Calculated properties

We ran DFT-HSE06 on ClMgSbSr [P6_3mc] and found that its calculated E_gap is 2.3 eV.
When a HfRu2Si2(001) slab [I4/mmm] is calculated with RPBE, the ΔE_H (RPBE) is -0.15 eV.